Q: What does DFT-HSE06 give for tetragonal RbKCa2P2 (P4mm) (on the lattice of RbKCa2As2)?
A: The calculated VBM–CBM gap is 2.02 eV.

Task: estimate the DFT-HSE06 result for rhombohedral Mg5S2Se2Te (R3m).
Answer: calculated VBM–CBM gap 2.26 eV

Q: What does DFT-r2SCAN give for tetragonal Mg4Zn2GeO8 (I4/mmm)?
A: The frequency of the highest optical mode at Γ in the computed cell is 622.3 1/cm and the ΔH_mix relative to Mg6GeO8 (Fm-3m) and Zn6GeO8 (Fm-3m) is -3.048 meV atom⁻¹.

Q: What does DFT-r2SCAN give for Zn2CdSe2Te (Cmc21)?
A: The direction-averaged hole mass mh (harmonic mean) is 0.291 m0.